{"compound": "triclinic Y₁₇Bi₆AlO₃₆", "space_group": "P1, No. 1", "system": "(001) slab", "method": "DFT (r2SCAN)", "remark": "may be polar", "γ_surf [J m⁻²]": 1.02}